formula, symmetry, system, theory, remark, "change in relaxed work of separation per Ca atom (bulk-to-surface segregation energy, negative if embrittling) [eV]", relative change in relaxed cleavage energy compared with the pristine crystal [%]
Cu, Fm-3m, "cleavage along a (100) plane doped with Ca at Cu sites, Ca areal density 3.92 nm⁻², i.e. 1 per 4 in-plane primitive cells, uncharged cell, interlayer spacing 1.79 Å at the cut", PBEsol on rescaled r2SCAN geometries, the same calculation in r2SCAN missed its lab check, -2.58, -44.6